{"compound": "Ag₃TeSe₃Cl", "space_group": "R3m", "method": "r²SCAN+rVV10", "mean atomic volume [Å³ per atom]": 27.4}
{"compound": "Fe₃Cl₈", "space_group": "C2/m", "method": "r²SCAN+U+rVV10", "effective mass mn* for electrons 19° away from [101] [mₑ]": 28, "conduction-band effective mass along b [mₑ]": 48}
{"compound": "TiMoN", "space_group": "P4/nmm", "method": "r2SCAN", "average partial charge on titanium by Bader partitioning [e]": 1.74, "average partial charge on molybdenum by Bader partitioning [e]": 0.02, "average partial charge on nitrogen by Bader partitioning [e]": -1.77}
{"compound": "LaPdPt₂Al₂", "space_group": "P3̄m1", "method": "r2SCAN", "reflectivity at 450 nm [%]": 52, "reflectivity at 550 nm [%]": 63, "reflectivity at 633 nm [%]": 63, "reflectivity at 650 nm [%]": 63}
{"compound": "Sc₅CoRu₄", "space_group": "P4/mmm", "method": "r2SCAN", "mean ε2 over 800–2500 nm (interband only, no Drude term)": 24}
{"compound": "NiZnBi", "space_group": "P2₁/m", "method": "r2SCAN", "formation enthalpy [eV per atom]": -0.04}
{"compound": "TlPrIn₂I₆", "space_group": "R3", "method": "HSE06", "remark": "4f levels left out", "computed electronic band gap [eV]": 2.88}
{"compound": "CaNi₂B", "space_group": "P6₂22", "method": "r2SCAN", "formation enthalpy [eV per atom]": -0.26}
{"compound": "Ca2SiO4", "space_group": "P21/m", "method": "r2SCAN", "density of states effective mass for electrons [mₑ]": 0.57, "effective density of states in the conduction band at room temperature [cm^-3]": 1.1e+19, "energy separation between the two lowest conduction bands [eV]": 1.16, "valence-band hole effective mass [mₑ]": 2.9, "hole DOS mass mdh [mₑ]": 6.0, "300 K effective density of valence-band states NV [cm^-3]": 3.7e+20}
{"compound": "AgCu₃In₄Te₈", "space_group": "P1", "method": "r²SCAN+rVV10", "effective electron mass in the a direction [mₑ]": 0.062, "effective mass of electrons in the [011̄] direction [mₑ]": 0.063, "effective mass mn* for electrons 27° away from [11̄1̄] [mₑ]": 0.070}
{"compound": "Sr3Fe2O6", "space_group": "R-3c", "method": "r²SCAN+U", "mh (∥ ab) [mₑ]": 5.9, "hole effective mass along the c axis [mₑ]": 1.6}
{"compound": "TlAgUSe₄", "space_group": "P1̄", "method": "r²SCAN+rVV10", "5f orbital population per U atom (occupied states)": 2.9, "centre of gravity of the occupied U 5f states with respect to the Fermi energy [eV]": -0.95, "4p orbital population per Se atom (occupied states)": 4.3, "centre of gravity of the occupied Se 4p states with respect to the Fermi energy [eV]": -2.72}
{"compound": "Y3Sb2As", "space_group": "I4/mmm", "method": "r²SCAN+rVV10", "resistivity × MFP, worst axis [×10⁻¹⁶ Ω m²]": 91.5}
{"compound": "Ba₂Ir₃PdSb₄", "space_group": "P4̄m2", "system": "193Ir Mössbauer parameters", "method": "r2SCAN", "mean isomer shift δ with respect to metallic iridium [mm/s]": -0.33}
{"compound": "Ba₂Pt₂Cu", "space_group": "Immm", "method": "r2SCAN", "electric field gradient Vzz at Ba [×10²¹ V/m²]": 9.43, "ηQ(Ba)": 0.92, "magnitude of CQ(Ba) [MHz]": 53.8, "highest-frequency Ba NQR line [MHz]": 30.4, "electric field gradient Vzz at Cu [×10²¹ V/m²]": -6.60, "ηQ(Cu)": 0.99}
{"compound": "LaCoN", "space_group": "P42/mmc", "method": "r2SCAN", "interband part of Im ε(ω) at a photon energy of 0.5 eV": 19, "interband part of Im ε(ω) at a photon energy of 0.75 eV": 35, "interband part of Im ε(ω) at a photon energy of 1 eV": 17, "interband part of Im ε(ω) at a photon energy of 1.25 eV": 21, "interband part of Im ε(ω) at a photon energy of 1.5 eV": 19, "interband part of Im ε(ω) at a photon energy of 2 eV": 11}
{"compound": "CuAl", "space_group": "Cm", "method": "r2SCAN", "optical absorption per unit volume of a small spherical particle in water between 400 and 700 nm [μm²/μm³]": 8.0, "optical absorption per unit volume of a small spherical particle in water between 700 and 1350 nm [μm²/μm³]": 2.9}
{"compound": "CeB₂O₄Cl", "space_group": "P1̄", "method": "r²SCAN+U", "separation of the two highest valence bands in the VBM spin channel [eV]": 0.00, "absolute energy difference between the majority- and minority-spin VBMs [eV]": 1.93}
{"compound": "Zr₂TiS₆", "space_group": "C2/m", "method": "r²SCAN+rVV10", "hole DOS mass mdh [mₑ]": 2.8, "300 K effective density of valence-band states NV [cm^-3]": 1.2e+20, "E(VB) − E(VB−1) [eV]": 0.04}
{"compound": "CuHgF₃", "space_group": "P1̄", "method": "HSE06", "computed electronic band gap [eV]": 3.54}
{"compound": "Pd2AgGa6", "space_group": "C2/m", "method": "r2SCAN", "incompressibility [GPa]": 81}
{"compound": "Hf2Mn5AlB2", "space_group": "P4/mbm", "method": "r2SCAN", "net magnetization [T]": 0.86, "degree of spin polarisation at the Fermi energy [%]": -66}
{"compound": "LaPt2Al9", "space_group": "I41/amd", "method": "r2SCAN", "DOS(EF) [per eV per atom]": 0.27}
{"compound": "CsAuSe₂", "space_group": "Cmcm", "method": "r²SCAN+rVV10", "hole effective mass along the c axis [mₑ]": 0.65, "m*h,a [mₑ]": 2.3, "hole mass along the b-axis [mₑ]": 3.6}
{"compound": "C₁₈H₁₁IN₂O", "space_group": "P1̄", "method": "r²SCAN+rVV10 shifted to the HSE06 gap", "index of refraction at 18° to the a-axis for a wavelength of 589 nm": 1.64, "refractive index at 589 nm for light polarized at 27° to b": 2.19, "index of refraction at 589 nm for light polarized 31° from the c-axis": 2.71}
{"compound": "Mn2FeGeN", "space_group": "P4/mmm", "method": "r2SCAN", "formation enthalpy [eV per atom]": -0.26}
{"compound": "YPd₅Si", "space_group": "P4/mmm", "method": "r2SCAN", "bare plasma frequency ωpl [eV]": 3.89, "root-mean-square Fermi velocity [×10⁵ m/s]": 8.29, "product of electrical resistivity ρ and carrier mean free path λ [×10⁻¹⁶ Ω m²]": 27.3, "plasma frequency along the direction where it is lowest [eV]": 3.44, "plasma frequency along the direction where it is highest [eV]": 4.09, "ρλ along the most favorable axis [×10⁻¹⁶ Ω m²]": 24.8}
{"compound": "Na2CaPbO4", "space_group": "P2/m", "method": "HSE06", "computed electronic band gap [eV]": 2.46}
{"compound": "Ba₂Rh₅As₄", "space_group": "Fmmm", "method": "r2SCAN", "magnitude of CQ(As) [MHz]": 60.5, "highest-frequency As NQR line [MHz]": 30.4}
{"compound": "KBBr₄", "space_group": "Pmn2₁", "method": "r²SCAN+rVV10", "mean atomic volume [Å³ per atom]": 30.4}
{"compound": "AgIn₂AsS₂", "space_group": "I4̄m2", "method": "r²SCAN+rVV10", "conduction-band effective mass [mₑ]": 0.07}
{"compound": "Ag2BiZnF8", "space_group": "P2/m", "method": "r2SCAN", "mean combined spin moment of each Ag atom and the polarization it induces [Bohr magnetons]": 0.50}